{"compound": "orthorhombic Ag1 As1 Na2", "space_group": "Cmcm", "method": "PET-MAD-S 1.6 (machine-learned potential)", "formation energy [eV per atom]": -0.5}